Computed values

Compound, Theory, Result
"a-Ti0.33Si0.67/Si (contact sample 3, dopant: B_Si, plane 3, site 2, NN: 4 Si)", r2SCAN meta-GGA, ΔV (doped − undoped) -10.1 Å³; energy remaining after the dopant is removed 0.0012 eV; abs(ΔV) remaining after removal of the dopant 0.0095 Å³
S-decorated Σ3(112) GB in Ir (interstitial position 1), "LDA (SIESTA, on a learned potential's structure, single-ζ)", area-specific resistance (ASR) 0.5914 fΩ m²
"Se for Si in plane 1 (site 6, with 3 Ti and 3 Si as neighbours) at a contact of amorphous Ti0.50(Si,Ge)0.50 on Si0.5Ge0.5, wide sample 2", "r2SCAN (VASP, relaxed)", bulk-to-site segregation energy -2.35 eV; electron SBH shift -0.0219 eV; ΔV (doped − undoped) 13.4 Å³
O2 on Mo(110) precovered with 1/4 ML O, the mean of r2SCAN and BEEF-vdW, energy barrier for O2 dissociation 0.00 eV; O2 dissociative chemisorption energy -7.53 eV; work function Φ before O2 reaches the surface 4.76 eV
"a-Co0.50Si0.50/Si (contact sample 2, dopant: P_Si, plane 3, site 3, NN: 4 Si)", r2SCAN meta-GGA, ΔV (doped − undoped) 0.0846 Å³; energy remaining after the dopant is removed 0.00032 eV; abs(ΔV) remaining after removal of the dopant 0.53 Å³
"Si hopping along Si³⁺-O-Si⁴⁺ at a Si(110)/SiO2 interface, model D (across 3: Si-O-Si 125°) at +4.0% strain", PET-MAD (a learned potential), final-state energy relative to the initial state of the hop 0.488 eV; E_m 1.37 eV
"Ga for Si in plane 3 (site 2, with 1 Ge and 3 Si as neighbours) at a contact of amorphous Ti0.33(Si,Ge)0.67 on Si0.5Ge0.5, sample 4", "HSE06 (VASP, unrelaxed)", bulk-to-site segregation energy -0.709 eV; electron SBH shift 0.609 eV
oxygen adsorbed on +2%-strained Al(111) with a subsurface Ag layer, "HSE06 (our DFT code, free layers: 2, k points: 12, layers: 4)", oxygen adsorption energy (θ = 1/4 ML) -4.40 eV; differential O chemisorption energy (1/4 → 1/2 ML) -4.80 eV; differential O adsorption energy from 1/2 to 1 ML -5.50 eV; adsorbate-induced work function change at 1/4 ML -0.17 eV
atomic oxygen on the Pd monolayer supported on Pt(111) at a strain of +2%, HSE06 (VASP), oxygen adsorption energy (θ = 1/4 ML) -1.34 eV; adsorbate-induced work function change at 1/4 ML 0.67 eV
pathway for BCl insertion into the H3C-SiF3 bond, "OrbMol (a learned potential, on PBE0 structures)", barrier to insertion 70.62 kJ mol⁻¹; overall reaction energy -221.82 kJ mol⁻¹; singlet–triplet splitting of the attacking species 203.64 kJ mol⁻¹
pathway for AlCl insertion into the H3Si-NH2 bond, MP2 (Psi4), dissociation energy of the complex back to reactants 32.17 kJ mol⁻¹; barrier to insertion 62.38 kJ mol⁻¹; overall reaction energy -120.31 kJ mol⁻¹
"Si migration along the O–Pb–O pathway (Pb substituted for Si⁴⁺) at the Si(110)/SiO2 interface (model B, around site 9, Si–O–Si angles of 130° and 122°)", PET-MAD (a learned potential), formation energy E_f relative to the atom in bulk crystalline Si -4.29 eV; final-state energy relative to the initial state of the hop 4.06 eV
S hopping along O-Si⁴⁺-CH2(for O) in amorphous SiO2 with an oxygen vacancy (around 128: Si-O-Si 166° and 131°), "PET-MAD (a learned potential, repeats: 2x2x1)", final-state energy relative to the initial state of the hop -2.06 eV; E_m 1.97 eV
Σ = 13 (320) boundary in iridium, PET-MAD (a learned potential), interfacial energy of the grain boundary 1.73 J/m2; grain-boundary free volume 0.343 Å
F3Si-OCHF2 (HCOF elimination), CCSD(T) at the basis limit, ΔE‡ 1.219 eV; E_rxn -0.326 eV
"Al substituting for Ge in plane 5 (site 3, 1 Ge and 3 Si neighbors) at the a-Ti0.33(Si,Ge)0.67/Si0.5Ge0.5 interface, sample 4", "r2SCAN (VASP, relaxed, k points: 6)", bulk-to-site segregation energy -0.253 eV; electron SBH shift 0.866 eV; ΔV (doped − undoped) 1.86 Å³
"Mg diffusion via the O–Si⁴⁺–O path at the SiO2/Si(001) interface (model A, around site 15, ∠Si–O–Si = 140° and 139°)", "HSE06 (VASP, on relaxed structures)", formation energy E_f relative to the atom in bulk crystalline Si -0.699 eV; E_m 1.15 eV
Σ19(116) grain boundary in Cu with C at interstitial site 1 and substitutional C at the loose site, "r2SCAN (VASP, on a learned potential's structure, mesh ang: 24)", segregation energy per point defect -1.50 eV; interfacial energy of the grain boundary -0.396 J/m2
O/Pt(111) at -0.5% strain, "HSE06 (our DFT code, free layers: 2, k points: 12, layers: 7, spin orbit: False)", oxygen adsorption energy (θ = 1/4 ML) -1.14 eV; differential O chemisorption energy (1/4 → 1/2 ML) -0.496 eV; differential O adsorption energy from 1/2 to 1 ML 1.09 eV; adsorbate-induced work function change at 1/4 ML 0.30 eV
"a-Pt0.50Si0.50/Si (contact sample 3, dopant: Sn_Si, plane 4, site 1, NN: 4 Si)", a tunnelling model on HSE06 + spin-orbit coupling, log base 10 of the area-specific contact resistance in Ω cm² -8.25
O_ads on Pt(111) covered with one monolayer of Ru and then dosed with 25 L of O2 at 450 K, kinetic Monte Carlo on the mean of r2SCAN and BEEF-vdW, O_ads coverage 0.66 ML
"antimony dopant replacing silicon at site 1 of plane 1, next to 3 Ti, 2 Ge and 1 Si atoms, at the interface between Si0.5Ge0.5 and amorphous Ti0.62(Si,Ge)0.38 (sample 3)", "r2SCAN (VASP, relaxed)", bulk-to-site segregation energy -1.38 eV; electron SBH shift 0.0331 eV; ΔV (doped − undoped) 6.94 Å³
atomic oxygen on the Co monolayer supported on Ru(0001) at a strain of -4.8%, the mean of r2SCAN and BEEF-vdW, oxygen adsorption energy (θ = 1/4 ML) -2.88 eV; differential O adsorption energy from 1/2 to 1 ML -1.71 eV; adsorbate-induced work function change at 1/4 ML 0.56 eV; layer inversion energy for the two outermost layers under adsorbed oxygen 0.14 eV atom⁻¹
oxygen on a monolayer of Re on W(110) at +1% strain, PET-MAD (a learned potential), oxygen adsorption energy (θ = 1/4 ML) -4.19 eV; differential O chemisorption energy (1/4 → 1/2 ML) -4.12 eV; differential O adsorption energy from 1/2 to 1 ML -3.59 eV; perpendicular O vibrational frequency at 1/4 ML 468 1/cm